1. rutile (TiO2), Ga–vacancy defect pair (Ga_Ti–v_O), charge 0, spin 1/2, about C1 symmetry, nucleus: Ga with 5 O at 1.83 to 1.95 Å, part of the defect, 7.3 Å from the atom with the most spin: DD-PBE0 on HSE06 geometries (remark: the defect's images may have set the spin's place; the isotropic part lacks core polarization) A_iso(⁶⁹Ga) 0.69 MHz, dipolar hyperfine coupling T(⁶⁹Ga) (A∥ = A_iso + 2T) -0.03 MHz
2. hexagonal GaN, In–Mn defect pair (In_Ga–Mn_Ga), charge +1, spin 3/2, about C1 symmetry, nucleus: Ga with 4 N at 1.92 to 1.95 Å, 3.26 Å from the atom with the most spin: PBEsol on HSE06 geometries (remark: the isotropic part lacks core polarization) A_iso(⁶⁹Ga) 30.4 MHz, dipolar hyperfine coupling T(⁶⁹Ga) (A∥ = A_iso + 2T) 2.19 MHz
3. β-Ga2O3 [C2/m, monoclinic], Ca–Si defect pair (Ca_Ga–Si_Ga), charge +1, spin 1/2, on the Ga site with 4 O at a mean 1.84 Å and the Ga site with 6 O at a mean 2.00 Å, about C1 symmetry, nucleus: Ga with 4 O at 1.81 to 1.91 Å, 1.91 Å from the atom with the most spin: r²SCAN on HSE06 geometries (remark: the isotropic part lacks core polarization; in a test radical the isotropic part was over 25% off the all-electron value) A_iso(⁶⁹Ga) -75.3 MHz, dipolar hyperfine coupling T(⁶⁹Ga) (A∥ = A_iso + 2T) 1.37 MHz
4. ordered Hf0.5Zr0.5O2 [Pc, monoclinic], Ga–La defect pair (Ga_Hf–La_Zr), polar orthorhombic phase, Hf and Zr in alternate (001) planes, charge -1, spin 1/2, about C1 symmetry, nucleus: Ga with 5 O at 1.89 to 2.10 Å, part of the defect, 2.69 Å from the atom with the most spin: r²SCAN on HSE06 geometries (remark: this charge is never the stable one; the isotropic part lacks core polarization; in a test radical the isotropic part was over 25% off the all-electron value) A_iso(⁶⁹Ga) -28.3 MHz, dipolar hyperfine coupling T(⁶⁹Ga) (A∥ = A_iso + 2T) 0.47 MHz
5. zinc-blende GaAs [F-43m], O on As's site next to Te on As's site, charge +1, spin 1/2, about C1 symmetry, nucleus: Ga with 4 As at 2.45 Å, 4.05 Å from the atom with the most spin, the lower in isotropic coupling's size of 2 such: r²SCAN on HSE06 geometries (remark: this charge is never the stable one; the isotropic part lacks core polarization; in a test radical the isotropic part was over 25% off the all-electron value) A_iso(⁶⁹Ga) 121 MHz, dipolar hyperfine coupling T(⁶⁹Ga) (A∥ = A_iso + 2T) 5.78 MHz
6. InGaZnO4 [P2/m, monoclinic], Re atom occupying a Ga lattice site, Ga and Zn ordered in rows, charge +1, spin 3/2, about C1 symmetry, nucleus: Ga with 5 O at 1.85 to 2.21 Å, 3.5 Å from the atom with the most spin: HSE06 (remark: the isotropic part lacks core polarization) A_iso(⁶⁹Ga) 72.2 MHz, dipolar hyperfine coupling T(⁶⁹Ga) (A∥ = A_iso + 2T) 2.54 MHz
7. zinc-blende GaP, Zn–Zn defect pair (Zn_Ga–Zn_Ga), charge -1, spin 1/2, about C2v symmetry, nucleus: Ga with 4 P at 2.36 to 2.38 Å, 5.91 Å from the atom with the most spin, mean of 2 alike: PBEsol on HSE06 geometries (remark: probably depends on the cell's size; rough, as it's sensitive to the k-mesh; the isotropic part lacks core polarization) A_iso(⁶⁹Ga) -3.31 MHz, dipolar hyperfine coupling T(⁶⁹Ga) (A∥ = A_iso + 2T) 3.35 MHz
8. MgO [Fm-3m, cubic], Ga–Sc defect pair (Ga_Mg–Sc_Mg), charge -1, spin 1/2, about C2v symmetry, nucleus: Ga with 6 O at 2.19 to 2.44 Å, part of the defect, 2.71 Å from the atom with the most spin: HSE06 (remark: the isotropic part lacks core polarization) A_iso(⁶⁹Ga) -578 MHz, dipolar hyperfine coupling T(⁶⁹Ga) (A∥ = A_iso + 2T) -9.36 MHz
9. monoclinic ZrO2, Ga–Sc defect pair (Ga_Zr–Sc_Zr), charge -1, spin 1/2, about C1 symmetry, nucleus: Ga with 6 O at 1.92 to 2.11 Å, part of the defect, 2.11 Å from the atom with the most spin: DD-PBE0 on HSE06 geometries (remark: this charge is never the stable one; the isotropic part lacks core polarization) A_iso(⁶⁹Ga) -53.2 MHz, dipolar hyperfine coupling T(⁶⁹Ga) (A∥ = A_iso + 2T) -0.89 MHz
10. diamond cubic Si [Fd-3m, cubic], Ga–Ni defect pair (Ga_Si–Ni_i), charge 0, spin 1/2, about Cs symmetry, nucleus: Ga with 4 Si at 2.36 to 2.55 Å and 1 Ni at 2.37 Å, part of the defect, 2.37 Å from the atom with the most spin: DD-PBE0 on HSE06 geometries (remark: the isotropic part lacks core polarization) A_iso(⁶⁹Ga) -4.67 MHz, dipolar hyperfine coupling T(⁶⁹Ga) (A∥ = A_iso + 2T) 33.1 MHz